compound, space group, method, result
CaBe₅As₄, #164, HSE, calculated minimum vertical band gap 1.999 eV; hole conductivity effective mass (directional harmonic mean) 0.305 m₀
AgZnVO₄, #82, r²SCAN, calculated minimum vertical band gap 2.580 eV